First-principles data

At the DD-PBE0 on HSE06 geometries level, the Cu_Si defect in 4H-SiC (space group P63mc) (4H polytype, charge 0, spin 3/2, on the hexagonal site of Si, about C3v symmetry, nucleus: C with 4 Si at 1.88 to 1.89 Å, 4.76 Å from the atom with the most spin, mean of 6 alike) shows a carbon-13 contact hyperfine coupling of 3.26 MHz, an axial component b of the carbon-13 hyperfine tensor (A∥ = a + 2b) of 1.59 MHz and a net unpaired spin inside the atomic Voronoi polyhedron of 0.041 electrons.